Within G0W0@ωB97X-D3(BJ)//ωB97X-D3(BJ), gaseous PtI (name: platinum monoiodide) (remark: not checked against measurements) is found to have a negative of the energy of occupied level 7 relative to vacuum, counted from the highest, degenerate levels grouped of 11.6 eV, a negative of the energy of occupied level 8 relative to vacuum, counted from the highest, degenerate levels grouped of 12.3 eV and a negative of the energy of occupied level 9 relative to vacuum, counted from the highest, degenerate levels grouped of 20.6 eV. Hf on C's site in C [Fd-3m] (charge -1, spin 1/2, about D2d symmetry, nucleus: C with 4 C at 1.54 to 1.57 Å, 2.96 Å from the atom with the most spin, mean of 8 alike) was studied in r2SCAN on HSE06 geometries (remark: in a test radical the isotropic part was over 25% off the all-electron value), where its isotropic ¹³C hyperfine coupling constant equals 13.2 MHz and its dipolar part of the ¹³C hyperfine interaction, (A∥ − A_iso)/2 equals 0.26 MHz. An O atom (neighbours Ga at 1.79 Å (which has 4 O), Ga at 1.93 Å (5 O), Zn at 2.00 Å (4 O)) in amorphous gallium-zinc oxide (5:1 Ga:Zn) (defect-free, quenched sample 8, 1 eV broadening, energy scale calibrated to ZnO's measured peak) was studied in LAK with a full core hole on r2SCAN geometries (remark: such values missed their lab check; a learned potential made the glass), where its O K-edge XANES onset energy at σ = 0.25 Mb equals 532.20 eV, its O K-edge XAS centroid (528–548 eV) equals 538.45 eV, its O K-edge NEXAFS peak position (1st of 4) equals 534.5 eV, its O K-edge absorption peak energy (2nd of 4 peaks) equals 536.4 eV, its O K-edge XANES peak position (peak 3 of 4) equals 539.3 eV and its O K-edge XANES peak energy (peak 4 of 4) equals 541.2 eV. Within G0W0@ωB97X-D3(BJ)//ωB97X-D3(BJ), gaseous SbMe2(tBu) (name: (tert-butyl)dimethylantimony) (remark: not checked against measurements) is found to have a negative of the energy of occupied level 14 relative to vacuum, counted from the highest, degenerate levels grouped of 22.5 eV and a negative of the energy of occupied level 15 relative to vacuum, counted from the highest, degenerate levels grouped of 25.2 eV. Within RPBE//rev-vdW-DF2, atomic Cl on Cl-precovered (7.7 nm⁻²) Al/Co-terminated CoAl(110) (0.91 nm² cell) (remark: the same calculation in rev-vdW-DF2 missed its lab check on clean surfaces) is found to have an adsorption energy, with more negative values meaning stronger binding of -2.46 eV and a change in adsorbate binding energy from the clean surface (positive = weakened, negative = strengthened) of 0.78 eV. Within TASK, near-interfacial V_O defect with one S atom added, a-HfO2 on a-In2O3 (2.0 Å into the amorphous HfO2 from interface 1) (remark: one site in one model; a metastable level in HSE06; includes a wider rearrangement of the stack; the same calculation in HSE06 missed its lab check) is found to have a (+6/+4) charge transition level above the VBM of amorphous In2O3 of 1.26 eV. Fd-3m diamond containing 2.8×10²¹ cm⁻³ of substitutional In (1.56% of all C sites) (periodic array of neutral dopants, at the undoped r2SCAN lattice, no spin-orbit coupling) was studied in HSE06 on r2SCAN geometries (remark: not checked against measurements; one dopant per cell can't show mixed charge states), where its number of free carriers per dopant atom in the host bands equals 0.00. Within PBEsol ΔSCF on r2SCAN geometries, the H_i-V_S complex in 2H-molybdenum disulfide (2H polytype, at the measured lattice, charge +1, atom: S with 3 Mo at 2.39 to 2.41 Å, 4.0 Å from the defect) (remark: such values missed their lab check, which had only other elements; less sure, as charge may have moved towards the hole) is found to have a S 2p binding energy shift with respect to the pristine bulk of 0.44 eV. aluminum and hydrogen co-doped monoclinic HfO2 (P21/c) with cation-site and anion-site dopant fractions of 6.25% and 3.12% respectively (stress-free, one quasi-random Hf30Al2O62H2 cell) was studied in DFT-LDA (remark: not checked against measurements), where its smallest pseudocubic lattice constant equals 5.051 Å, its intermediate-length cell edge in the pseudocubic setting equals 5.104 Å and its maximum pseudocubic lattice parameter equals 5.203 Å. Within rev-vdW-DF2, CH2 on the (110) surface of molybdenum precovered with 1.7 C6H6 species per nm² (1.75 nm² cell) (remark: this method missed its lab check on clean surfaces; the clean surface's cell may differ in width) is found to have a change in adsorbate binding energy from the clean surface (positive = weakened, negative = strengthened) of -0.04 eV. Within HSE06-D3(BJ) on r2SCAN+rVV10 geometries, isolated HF molecule on an unsupported h-BN monolayer containing a 13-atom pore (three rings around one B) with one H on each of the 9 rim atoms (remark: r2SCAN+rVV10 missed its lab check on the few such cases measured) is found to have a physisorption energy (negative if bound) of -0.270 eV. An In atom (with a share of the trapped electrons; neighbours O at 2.17, 2.18, 2.23, 2.25 and 2.27 Å; nearest metal Ga at 2.70 Å; 4.92 Å from the defect) at an O vacancy holding one H (charge -1; as H on metal; the missing O was bonded to 1 In and 2 Ga; nearest metals Ga at 1.8 Å, In at 2.4 Å, Ga at 2.8 Å, In at 3.4 Å and Ga at 3.5 Å) in In-Ga-Zn oxide (amorphous, 3:2:1 metal atomic ratio) was studied in r2SCAN meta-GGA (remark: such values missed their lab check, which had only other elements; a learned potential made the glass; it may ionize in a larger cell; metals trap two of the electrons, and in HSE06 such forms are almost never as stable as charge +1), where its nuclear quadrupole interaction constant C_Q(¹¹⁵In) equals 129 MHz and its asymmetry parameter η of the electric field gradient tensor equals 0.77. Within r2SCAN meta-GGA, an O atom (bonded to 1 Ga and 3 Zn; 2.43 Å from the defect) at an O vacancy holding one H (charge -1; as H on metal; the missing O was bonded to 2 In and 2 Zn; nearest metals In at 2.0 Å, Zn at 2.0 Å, In at 2.1 Å, Zn at 2.3 Å and Ga at 3.4 Å) in In-Ga-Zn oxide (amorphous, 2:1:2 metal atomic ratio) (remark: such values missed their lab check; a learned potential made the glass; it may ionize in a larger cell; metals trap two of the electrons, and in HSE06 such forms are almost never as stable as charge +1; the sign means little, as η is near 1) is found to have a nuclear quadrupole coupling constant C_Q of ¹⁷O of -2.26 MHz and an asymmetry parameter η of the electric field gradient tensor of 0.97. the reaction HfCp2Cl2(g) + SiH3N(CH3)2(g) → HfSi(s) + 2 CpH(g) + CH3NCH2(g) + 2 HCl(g) was studied in rev-vdW-DF2 (remark: this method missed its lab check, putting depositions too far uphill), where its reaction energy (electronic) equals 4.93 eV, its ΔrG at 200 °C, pi = 1 bar for every gas equals 2.68 eV, its ΔrG at 300 °C, pi = 1 bar for every gas equals 2.25 eV and its ΔrG at 400 °C, pi = 1 bar for every gas equals 1.82 eV. B on In's site next to interstitial H in zinc-blende InP [F-43m] (charge -1, atom: B with 1 H at 1.21 Å and 3 P at 2.05 Å, part of the defect) was studied in r2SCAN meta-GGA, where its net Bader charge on B in the ground state equals 0.97 e. Within r2SCAN molecular dynamics, the recoil ejection of ZrF from the surface of monoclinic ZrO2(-111), initially bare, with O replaced by 2 F at 10.5 per nm² (kick along the outward normal to the group ZrF as a whole with ligands that it shared with its neighbours, which has 3 Zr-O, 4 Zr-F and 1 F-Zr bonds to the surface and whose Zr lies 4.33 Å below the highest atom, 1.33 nm² cell at 0 K, one trajectory after a recoil of 19.78 eV) (remark: may be off, as the trajectory didn't conserve energy well) is found to have a potential energy gain after 9.06 fs of 2.23 eV, a potential energy gain after 19.05 fs of 4.82 eV, a potential energy gain after 30.03 fs of 6.32 eV, a potential energy gain after 41.61 fs of 7.88 eV, a potential energy gain after 54.76 fs of 8.86 eV and a potential energy gain after 68.85 fs of 9.07 eV. Within r2SCAN meta-GGA, vacancy-mediated migration of Li in iridium oxide (IrO2) [P42/mnm, #136] (on Ir's site, paired with a vacancy of Ir) (remark: a structure wasn't relaxed in its final electronic state) is found to have a q_Bader(Li) at the transition state of 0.90 e, a m_Li at the TS of 0 μB, a relaxation volume at the saddle point of 0.2 Å³ and a d_min(Li-O) at the TS of 1.86 Å. B on Mg's site next to a vacancy of Mg in MgO [Fm-3m] (charge 0, spin 1/2, about Cs symmetry, nucleus: Mg with 6 O at 2.00 to 2.23 Å, 2.23 Å from the atom with the most spin) was studied in DD-PBE0 on HSE06 geometries (remark: HSE06, which gave the structure, may spread the hole too far), where its e²qQ/h for ²⁵Mg equals 6.93 MHz and its site spin magnetisation (Voronoi-cell integration) equals 0.010 electrons. Within r2SCAN+rVV10, the reaction Ge-O + HBr → Ge-Br + H-O of one molecule with one Ge-O bond in GeO2 in the amorphous state (at one 1.76 Å bond picked as typical, with the attacked Ge bonded to 4 O, and the leaving O to 2 Ge at an angle of 116° to the bond) (remark: a learned potential made the glass; the attacked bond doesn't fully break) is found to have a ZPE(products) − ZPE(free reactant molecule) − ZPE(empty glass) of 0.16 eV. Within r2SCAN+rVV10, P_Mg in ordered Mg0.5Zn0.5Se [P-4m2, #115] (an ordered alloy) is found to have a local magnetic moment on the P atom in charge state 0, within its PAW sphere of 0.30 μB. Within rev-vdW-DF2, *RuHF4 → *RuF4 + *H on the Al/Ru-terminated RuAl(110) facet (remark: this method missed its lab check) is found to have an Ea from the adsorbed reactant of 0.17 eV. Within PBE0-D3(BJ)/SMD//B3LYP-D4, the reaction of H3PO4 with Si(OH)F2–OSiH3 (model compound for SiO2) that cleaves the Si–O linkage in aqueous solution (no further explicit waters, etchant at 1 mol/L, associative path) (remark: this method missed its lab check; the change with temperature is unreliable) is found to have a common logarithm of the transition-state theory (TST) rate per bond per second in 1 molar etchant at 80 °C of 3.4 and a common logarithm of the transition-state theory (TST) rate per bond per second in 1 molar etchant at 160 °C of 3.5. The band of the antisymmetric C-H stretch of CH3 bonded to Si (6 modes per cell) at the reacting site after the step S-H* + SiMe3(NMe2) → S-SiMe3* + HNMe2 on zinc-blende ZnS(110) slab bearing two intact H2S, one SH and one H for every three surface Zn atoms (1.2 nm² cell) was studied in r2SCAN+rVV10 (remark: the product may have lower forms), where its intensity-weighted band center in the harmonic approximation equals 3102 cm-1, its anharmonic vibrational frequency in the Morse approximation equals 2974 cm-1 and its harmonic frequency with H replaced by D equals 2294 cm-1. Within HSE06 on r2SCAN geometries, an interstitial Ag atom in porous organosilicate glass (SiCOH) with two methyls per three Si atoms (charge +1, Fermi level at mid-gap, mean over cells' lowest sites) (remark: not checked against measurements; the glass is a bond-switching model) is found to have a solution energy relative to an isolated Ag atom of -0.66 eV.